Calculated properties

OFR2 predicts that CaFeSb$_{2}$O$_{6}$ in R3, No. 146 (on the lattice of CaFeBi2O6) has a theoretical bandgap energy of 0.7 eV.

RS-DDH gives AuTaBr$_{6}$ in R$\bar{3}$, No. 148 (at 4 GPa) a theoretical bandgap energy of 1.4 eV.

hybrid DFT (HSE06) predicts that vacancy-ordered double perovskite K$_{2}$SnI$_{6}$ in Fm$\bar{3}$m, No. 225 has a theoretical bandgap energy of 0.8 eV.

hybrid DFT (HSE06) gives Al$_{7}$NP$_{6}$ in I$\bar{4}$m2, No. 119 a theoretical bandgap energy of 2.2 eV.

GW (G0W0 from HSE06) predicts that Ag$_{3}$AuCd$_{2}$O$_{8}$ in P$\bar{1}$, No. 2 has a theoretical bandgap energy of 2.6 eV.

HSE03 predicts that U2Nb in P6/mmm has a theoretical bandgap energy of 0.0 eV.

DFT (PBEsol) gives VMnAl$_{2}$ in P4/mmm, No. 123 (-3% biaxial strain in the (001) plane) a theoretical bandgap energy of 0.0 eV.

hybrid DFT (HSE06) predicts that RuTi$_{2}$O$_{6}$ in P312, No. 149 (-1.5% biaxial strain in the (0001) plane) has a theoretical bandgap energy of 0.0 eV.

hybrid DFT (HSE06) gives Co$_{4}$PdCu in P$\bar{6}$, No. 174 (-0.8% uniaxial strain along [11-20]) a theoretical bandgap energy of 0.0 eV.

WC gives Ag$_{2}$CdSnS$_{2}$Se$_{2}$ in Fmm2, No. 42 a theoretical bandgap energy of 0.0 eV.

HISS predicts that Sr2Y4Au4ZnAgIn6 in Imm2 (on the lattice of Ca2Y4Au4ZnAgIn6) has a theoretical bandgap energy of 0.0 eV.

hybrid DFT (HSE06) gives MgCdSeTe in R3m (-1% biaxial strain in the (10-10) plane) a theoretical bandgap energy of 1.8 eV.

DFT (PBEsol) gives isoferroplatinum (FePt$_{3}$) (-1.6% biaxial strain in the (001) plane) (remark: not the ground state) a theoretical bandgap energy of 0.0 eV.

DFT (r2SCAN) predicts that Pb$_{2}$FeSbO$_{6}$ in Fm$\bar{3}$m, No. 225 (remark: not the ground state) has a theoretical bandgap energy of 1.4 eV.

DFT (r2SCAN) gives Al$_{5}$Ag in Pmma, No. 51 a theoretical bandgap energy of 0.0 eV.

r²SCAN+rVV10 gives Ti$_{4}$ZrSe$_{10}$ in P$\bar{3}$m1, No. 164 a theoretical bandgap energy of 0.0 eV.

DFT (r2SCAN) predicts that ScAg2O4 in I41/a (on the lattice of ScCu2O4) has a theoretical bandgap energy of 0.0 eV.

DFT-LDA gives TiNiAl in P6$_{3}$/mmc, No. 194 a theoretical bandgap energy of 0.0 eV.

DFT (PBEsol) gives In$_{3}$AlN$_{3}$P in P3m1, No. 156 a theoretical bandgap energy of 0.0 eV.

DFT (r2SCAN) predicts that CsSrSb in P6$_{3}$/mmc, No. 194 has a theoretical bandgap energy of 0.9 eV.

hybrid DFT (HSE06) predicts that CaAg$_{6}$Ge$_{2}$ in P4/mmm, No. 123 (+1% biaxial strain in the (001) plane) has a theoretical bandgap energy of 0.0 eV.

optB88-vdW gives C$_{4}$H$_{4}$As$_{8}$ in P2$_{1}$/c, No. 14 (at 6 GPa) a theoretical bandgap energy of 0.0 eV.

r²SCAN+D3(BJ) predicts that 6R-TaS2 in R3m (-4.5% biaxial strain in the (0001) plane) has a theoretical bandgap energy of 0.0 eV.

HSE06@PBE predicts that Ba$_{2}$SrHf$_{3}$O$_{9}$ in P4/mmm, No. 123 has a theoretical bandgap energy of 5.4 eV.